According to Meep, on r²SCAN with the gap of VASP's r²SCAN, RhYO3 (space group Pnma) (gap: own, wavelength: 193, period: 100, width: 30, height: 150) has a wire-grid extinction ratio at 193 nm of 32.9 dB and a wire-grid transmittance at 193 nm of 28 %. According to Meep, on r²SCAN+rVV10 with the gap of HSE06, GeSb3O6 (space group P2_1) has a wire-grid extinction ratio at 193 nm of 46.6 dB and a wire-grid transmittance at 193 nm of 27 %. At the Meep, on r²SCAN with the gap of G0W0@r²SCAN level, Bi2DyO4Cl (space group P4/mmm) (gap: G0W0, wavelength: 193, period: 100, width: 30, height: 150) shows a wire-grid extinction ratio at 193 nm of 47.4 dB and a wire-grid transmittance at 193 nm of 15 %. According to Meep, on r²SCAN with the gap of HSE06, GeClF (space group P2_13) (gap: HSE06, wavelength: 193, period: 100, width: 30, height: 100) has a wire-grid extinction ratio at 193 nm of 23.5 dB and a wire-grid transmittance at 193 nm of 42 %. According to Meep, on r²SCAN with the gap of HSE06, Re3AgBa6Li2N12 (space group P2_1/m) has a wire-grid extinction ratio at 193 nm of 50.1 dB and a wire-grid transmittance at 193 nm of 27 %. According to Meep, on r²SCAN with the gap of HSE06, PdMgF6 (space group R-3) (gap: HSE06, wavelength: 193, period: 100, width: 30, height: 150) has a wire-grid extinction ratio at 193 nm of 27.6 dB and a wire-grid transmittance at 193 nm of 29 %. At the Meep, on r²SCAN+U with the gap of HSE06 level, Ta2Ti2Cu3O12 (space group Pn-3) (gap: HSE06, wavelength: 193, period: 100, width: 30, height: 200) shows a wire-grid extinction ratio at 193 nm of 54.5 dB and a wire-grid transmittance at 193 nm of 19 %. At the an index that was given by hand level, Cu3PS4 (copper thiophosphate) (space group Pmn2_1) (gap: HSE06, wavelength: 193, period: 100, width: 30, height: 150) (remark: with an index that was given by hand) shows a wire-grid extinction ratio at 193 nm of 49.6 dB, a wire-grid transmittance at 193 nm of 27 %, a film's refractive index n at 193 nm of 2.25 and a film's extinction coefficient k at 193 nm of 1.18. At the Meep, on r²SCAN+rVV10 with the gap of HSE06 level, Sb4O4BrF3 (space group P2_1/m) shows a wire-grid extinction ratio at 193 nm of 45.8 dB and a wire-grid transmittance at 193 nm of 27 %. According to Meep, on r²SCAN with the gap of HSE06, ZnMgSrN2 (space group P3) has a wire-grid extinction ratio at 193 nm of 50.2 dB and a wire-grid transmittance at 193 nm of 28 %. At the Meep, on r²SCAN+rVV10 with the gap of HSE06 level, ordered Ge0.75Si0.25H (space group P3m1) shows a wire-grid extinction ratio at 193 nm of 27.5 dB and a wire-grid transmittance at 193 nm of 28 %. According to Meep, on r²SCAN, PtB (platinum monoboride) (space group P6_3/mmc) has a wire-grid extinction ratio at 193 nm of 22.2 dB and a wire-grid transmittance at 193 nm of 31 %. At the Meep, on r²SCAN+rVV10 with the gap of HSE06 level, Na3Se4 (space group Pm) shows a wire-grid extinction ratio at 193 nm of 41.6 dB and a wire-grid transmittance at 193 nm of 28 %. At the Meep, on r²SCAN with the gap of HSE06 level, Au2MgO4 (space group C2/c) shows a wire-grid extinction ratio at 193 nm of 31.4 dB and a wire-grid transmittance at 193 nm of 28 %. According to Meep, on r²SCAN with the gap of HSE06, Sn5CrZn5N12 (space group Pc) has a wire-grid extinction ratio at 193 nm of 45.7 dB and a wire-grid transmittance at 193 nm of 27 %. At the an index that was given by hand level, monoclinic AlNbO4 (space group C2/m) (gap: HSE06, wavelength: 193, period: 100, width: 30, height: 150) (remark: with an index that was given by hand) shows a wire-grid extinction ratio at 193 nm of 62.4 dB, a wire-grid transmittance at 193 nm of 28 %, a film's refractive index n at 193 nm of 2.22 and a film's extinction coefficient k at 193 nm of 1.17. According to Meep, on r²SCAN with the gap of HSE06, Zn2CdTeIBr3 (space group Imm2) has a wire-grid extinction ratio at 193 nm of 46.4 dB and a wire-grid transmittance at 193 nm of 27 %. According to Meep, on r²SCAN with the gap of HSE06, Y4Ba3O9 (space group R32) has a wire-grid extinction ratio at 193 nm of 12.4 dB and a wire-grid transmittance at 193 nm of 45 %. At the Meep, on r²SCAN with the gap of HSE06 level, AgCaI3 (space group C2/m) shows a wire-grid extinction ratio at 193 nm of 32.1 dB and a wire-grid transmittance at 193 nm of 29 %. At the Meep, on r²SCAN+U with the gap of HSE06 level, Nd2CuO4 (neodymium cuprate) (space group Cmce) shows a wire-grid extinction ratio at 193 nm of 5.6 dB and a wire-grid transmittance at 193 nm of 67 %. According to Meep, on r²SCAN with the gap of G0W0@r²SCAN, NbTi2GaScSbO12 (space group Cm) (gap: G0W0, wavelength: 193, period: 100, width: 30, height: 150) has a wire-grid extinction ratio at 193 nm of 38.1 dB and a wire-grid transmittance at 193 nm of 25 %. At the Meep, on r²SCAN with the gap of HSE06 level, Pd12O6BrCl11 (space group C2) (gap: HSE06, wavelength: 193, period: 100, width: 30, height: 150) shows a wire-grid extinction ratio at 193 nm of 46.3 dB and a wire-grid transmittance at 193 nm of 28 %. At the Meep, on r²SCAN with the gap of HSE06 level, NiHoSrH5 (space group P2_13) shows a wire-grid extinction ratio at 193 nm of 39.1 dB and a wire-grid transmittance at 193 nm of 29 %. At the Meep, on r²SCAN with the gap of HSE06 level, AlY2TeSeBr3Cl2 (space group Pcc2) shows a wire-grid extinction ratio at 193 nm of 48.1 dB and a wire-grid transmittance at 193 nm of 28 %. According to Meep, on r²SCAN with the gap of HSE06, Ag2SiS3 (space group Cmc2_1) has a wire-grid extinction ratio at 193 nm of 34.9 dB and a wire-grid transmittance at 193 nm of 25 %. According to Meep, on r²SCAN with the gap of HSE06, Nb5Ta3Al8Sr16O48 (space group P4/mmm) has a wire-grid extinction ratio at 193 nm of 43.6 dB. At the an index that was given by hand level, AgTaO3 (space group R-3c) (gap: HSE06, wavelength: 193, period: 100, width: 30, height: 150) (remark: with an index that was given by hand) shows a wire-grid extinction ratio at 193 nm of 48.5 dB, a wire-grid transmittance at 193 nm of 28 %, a film's refractive index n at 193 nm of 2.23 and a film's extinction coefficient k at 193 nm of 1.13. At the Meep, on r²SCAN with the gap of HSE06 level, Ni2FeO3 (space group Immm) shows a wire-grid extinction ratio at 193 nm of 22.0 dB and a wire-grid transmittance at 193 nm of 27 %. According to Meep, on r²SCAN with the gap of HSE06, Ta2ZrMg5N8 (space group Cm) has a wire-grid extinction ratio at 193 nm of 34.6 dB and a wire-grid transmittance at 193 nm of 20 %. According to Meep, on r²SCAN with the gap of HSE06, SrZn2N2 (space group P-3m1) (gap: HSE06, wavelength: 193, period: 100, width: 30, height: 150) has a wire-grid extinction ratio at 193 nm of 31.9 dB and a wire-grid transmittance at 193 nm of 28 %. At the Meep, on r²SCAN level, SnAs2S2 (space group R-3m) shows a wire-grid extinction ratio at 193 nm of 20.4 dB and a wire-grid transmittance at 193 nm of 34 %. According to Meep, on r²SCAN with the gap of HSE06, CdSbO2Br (space group Cmcm) (gap: HSE06, wavelength: 193, period: 100, width: 30, height: 150) has a wire-grid extinction ratio at 193 nm of 36.3 dB and a wire-grid transmittance at 193 nm of 25 %.